LAK on r2SCAN geometries gives an O atom (bonded to 3 In; 3.81 Å from the defect) at an O vacancy (charge +2; the missing O was bonded to 3 In; nearest metals In at 2.2 Å, In at 2.4 Å, In at 2.6 Å, In at 3.2 Å and Zn at 3.3 Å) in amorphous InZnO_x (In/Zn = 2/1) (remark: such values missed their lab check; a learned potential made the glass) a C_Q (e²qQ/h) of ¹⁷O of 4.81 MHz. HSE06 on r2SCAN geometries gives an O atom (neighbours Zn at 1.99 Å (which has 4 O), Zn at 2.03 Å (4 O), Ga at 2.09 Å (5 O), In at 2.19 Å (6 O); 3.19 Å from the defect) at an O vacancy holding two H (charge 0; as two H on metals; the missing O was bonded to 1 In, 1 Ga and 2 Zn; nearest metals Ga at 1.9 Å, Zn at 2.1 Å, Zn at 3.1 Å, In at 3.3 Å and In at 3.4 Å) in melt-quenched amorphous InGaZnO$_4$ (quench rate 270 K/ps) (remark: such values missed their lab check; a learned potential made the glass; includes a lasting rearrangement of the glass) a C_Q (e²qQ/h) of ¹⁷O of -2.51 MHz and an EFG asymmetry parameter η of 0.68. HSE06 on r2SCAN geometries gives an O atom (bonded to 2 In and 1 Ga at 1.84 to 2.36 Å) in a-In–Ga–Zn–O with cation ratio In:Ga:Zn = 5:1:6 (defect-free, quenched sample 3) (remark: such values missed their lab check; a learned potential made the glass) a C_Q (e²qQ/h) of ¹⁷O of 4.93 MHz. HSE06 on r2SCAN geometries predicts that an O atom (bonded to 2 In and 1 Ga; 2.89 Å from the defect) at an O vacancy (charge 0; the missing O was bonded to 1 In and 2 Ga; nearest metals Ga at 1.5 Å, In at 1.9 Å, Ga at 2.4 Å, Ga at 2.7 Å and Ga at 3.5 Å) in amorphous InGaO_x (In/Ga = 3/1) (remark: such values missed their lab check; a learned potential made the glass) has a C_Q (e²qQ/h) of ¹⁷O of 3.92 MHz.